Computed values

vdW-DF run on CdAg3 in P63/mmc, ε_biax = +1.5% in the (0001) plane, all other strains zero finished: density of states N(E) averaged over approximately E_F ± 0.2 eV = 0.262 states/eV per atom
r²SCAN run on Hf3NbCN3 in Amm2 finished: density of states N(E) averaged over approximately E_F ± 0.2 eV = 0.290 states/eV per atom, shear modulus (VRH average) = 175.2 GPa, Young's modulus (Voigt–Reuss–Hill average) = 433.8 GPa, transverse sound velocity v_t of the polycrystalline aggregate = 3.790 km/s, elastic Debye temperature θ_D = 552.4 K
vdW-DF-C09 run on Ca2Au4Zn3Ga in P-4m2, uniaxial strain ε = -1.5% along [110] (remark: doubtful) finished: density of states N(E) averaged over approximately E_F ± 0.2 eV = 0.413 states/eV per atom
GGA-PBEsol run on MnIr2In4 in R-3m (remark: not the ground state) finished: density of states N(E) averaged over approximately E_F ± 0.2 eV = 0.348 states/eV per atom, electron spin polarization in an energy window around E_F = -31.46 %, shear modulus (VRH average) = 37.49 GPa, Young's modulus (Voigt–Reuss–Hill average) = 103.0 GPa, elastic tensor component C11 = 197.1 GPa, elastic tensor component C12 = 139.0 GPa
GGA-PBEsol run on Fe2CoGe in F-43m finished: density of states N(E) averaged over approximately E_F ± 0.2 eV = 0.479 states/eV per atom, Fermi-surface average of v_F = 3.780 10⁵ m/s, electron spin polarization in an energy window around E_F = 28.84 %, shear modulus (VRH average) = 86.91 GPa, Young's modulus (Voigt–Reuss–Hill average) = 231.1 GPa, elastic tensor component C11 = 284.8 GPa
WC run on CrIr5As in P4/mmm finished: density of states N(E) averaged over approximately E_F ± 0.2 eV = 0.605 states/eV per atom, electron spin polarization in an energy window around E_F = 20.16 %, max. atomic spin moment m_s = 1.121 Bohr magnetons
r²SCAN run on LaTlInAsSe4 in P2/m finished: density of states N(E) averaged over approximately E_F ± 0.2 eV = 0.044 states/eV per atom
GGA-PBEsol run on Ti3Ni2Zn in P4/mmm, +2.25% shear strain between [001] and [110] finished: density of states N(E) averaged over approximately E_F ± 0.2 eV = 1.305 states/eV per atom, ΔE vs. the undeformed cell = 1.266 meV per atom, shear stress component = 1.352 GPa
r2SCAN+rVV10 run on WSbBi in I4/mmm, +1.6% uniaxial strain along [001] finished: density of states N(E) averaged over approximately E_F ± 0.2 eV = 0.393 states/eV per atom, ΔE vs. the undeformed cell = 0.866 meV per atom, stress along the uniaxial loading direction (positive for tension) = 0.854 GPa
r²SCAN run on Pb2CGe in R3m, uniaxial ε_[0001] = +1.5%, ε_⊥ = 0 finished: density of states N(E) averaged over approximately E_F ± 0.2 eV = 0.243 states/eV per atom, Fermi-surface average of v_F = 5.803 10⁵ m/s, ΔE vs. the undeformed cell = 1.834 meV per atom, stress along the uniaxial loading direction (positive for tension) = 1.536 GPa
mBEEF run on Ti3Nb3C4 in P3m1 finished: density of states N(E) averaged over approximately E_F ± 0.2 eV = 0.583 states/eV per atom
LAK run on Ag5Li3 in P4/mmm, at 3 GPa finished: density of states N(E) averaged over approximately E_F ± 0.2 eV = 0.316 states/eV per atom
optB86b-vdW run on TiNi5 in C2/m finished: density of states N(E) averaged over approximately E_F ± 0.2 eV = 1.035 states/eV per atom
r²SCAN run on SrHg2Sn2 in P21/m finished: density of states N(E) averaged over approximately E_F ± 0.2 eV = 0.194 states/eV per atom
GGA-PBEsol run on Pd3Au2In2 in C2/m finished: density of states N(E) averaged over approximately E_F ± 0.2 eV = 0.309 states/eV per atom
MS-PBEl run on Al2GaP2As in I4mm, +1% biaxial strain parallel to (110) finished: density of states N(E) averaged over approximately E_F ± 0.2 eV = 0.399 states/eV per atom, ΔE vs. the undeformed cell = 2.082 meV per atom, ⟨σ_∥⟩ (tension positive) = 1.884 GPa
HSE run on TiV2Cr in Fm-3m finished: density of states N(E) averaged over approximately E_F ± 0.2 eV = 1.289 states/eV per atom, Fermi-surface average of v_F = 4.159 10⁵ m/s
HSE run on PbS in Pm-3m, at 3 GPa finished: density of states N(E) averaged over approximately E_F ± 0.2 eV = 0.155 states/eV per atom, Fermi-surface average of v_F = 4.848 10⁵ m/s
BEEF-vdW run on ZnP2 in R3m, -0.5% biaxial strain in the (11-20) plane finished: density of states N(E) averaged over approximately E_F ± 0.2 eV = 0.345 states/eV per atom, Fermi-surface average of v_F = 8.848 10⁵ m/s
v2-sregTM run on CsPtF6 in R-3m finished: density of states N(E) averaged over approximately E_F ± 0.2 eV = 1.627 states/eV per atom
rev-vdW-DF2 run on Ti2SnS3Se3 in P3m1 finished: density of states N(E) averaged over approximately E_F ± 0.2 eV = 0.202 states/eV per atom
r²SCAN run on TiIn2AlO6 in R3, +1% biaxial strain in the (0001) plane finished: density of states N(E) averaged over approximately E_F ± 0.2 eV = 0.425 states/eV per atom, electron spin polarization in an energy window around E_F = 93.45 %, max. atomic spin moment m_s = 0.762 Bohr magnetons, ΔE vs. the undeformed cell = 2.414 meV per atom, ⟨σ_∥⟩ (tension positive) = 3.849 GPa
LDA run on TiRhPdGa in F-43m, in the unit cell of MnRhPdGa finished: density of states N(E) averaged over approximately E_F ± 0.2 eV = 0.853 states/eV per atom, Fermi-surface average of v_F = 2.676 10⁵ m/s
LDA run on MgPd5Hg2 in I4/mmm finished: density of states N(E) averaged over approximately E_F ± 0.2 eV = 0.198 states/eV per atom